First-principles data

Crystal & Space group & System & expt. & Functional & Remark & Result \\
\hline
YLuSi₂O₇ & No. 12 & -1% equibiaxial strain in (100) & - & r²SCAN & - & longest Y–neighbour distance in the first coordination sphere 2.318 Å; strain along the (100) plane normal 1.116 % \\
Sr₂RuNbO₆ & No. 123 & +2% equibiaxial strain in (001) & - & MACE-MPA-0 (machine-learned potential) & - & volume 13.6 Å^3/atom \\
WTi3Si2Ge2 & Pm & - & - & r²SCAN & doubtful: the average over energy may be far from the value at the Fermi level itself, and can even change the other way & D(E) averaged from about 0.2 eV below to about 0.2 eV above EF 0.477 states/eV per atom \\
Ag₂CdVF₇ & No. 74 & - & - & PBE+U & - & volume 15.6 Å^3/atom \\
Ti₄NiCu₃Al₄ & No. 6 & - & - & PET-OMat-S (machine-learned potential) & - & bulk modulus 120 GPa \\
sillimanite (Al2SiO5) & Pnma & - & - & PBEsol & - & longest O–neighbour distance in the first coordination sphere 1.952 Å \\
YNbO4 & I-4m2 & - & YNbO4 (C2/c): density = 5.52 g/cm³ & PBEsol & - & calculated density 4.682 g/cc; average nearest-neighbor distance ⟨dNN⟩ 2.007 Å; lattice constant a 3.992 Å; lattice parameter c 10.94 Å; mean distance between the yttrium site and the 6 closest atoms 2.247 Å \\
MgTi₂O₄ & No. 227 & +1% equibiaxial strain in (001) & - & r²SCAN & - & magnetic moment per atom 0.28 μB per atom \\
ordered In₀.₅Ga₀.₅Se & No. 23 & +1.5% equibiaxial strain in (001) & - & r²SCAN & - & calculated smallest direct gap 0.306 eV \\
ZrMo3Se3Te5 & Pm & +0.75% biaxial strain in the (001) plane & - & PBE+D3(BJ) & - & D(E) averaged from about 0.4 eV below to about 0.4 eV above EF 0.469 states/eV per atom; strain energy 0.736 meV atom⁻¹; half-trace of the in-plane stress tensor (compression negative) 0.721 GPa \\
ordered Sn₀.₅Ge₀.₅O & No. 36 & - & - & rev-vdW-DF2 & - & formation enthalpy -1.26 eV atom⁻¹ \\
FeSi2 & Fm-3m & - & FeSi2 (β-lebeauite, Cmce): formation enthalpy = -19.4 kcal/mol (298 K) & PET-OMat-S (machine-learned potential) & - & formation enthalpy -0.25 eV atom⁻¹ \\
MgSnS₂ & No. 129 & - & - & HSE06@PBE & - & calculated band gap Eg 0.99 eV \\
TiSn₂S₅Se & No. 156 & at the lattice parameters of HfSn₂S₅Se & - & PBE+D3(BJ) & - & calculated smallest direct gap 0.290 eV \\
Al₄SbAs₂P & No. 111 & - & - & revPBE & - & CBM effective mass 0.18 m_0 \\
MnCo2Pd5 & Pm & - & - & PBE & - & magnetic moment per atom 1.13 μB per atom \\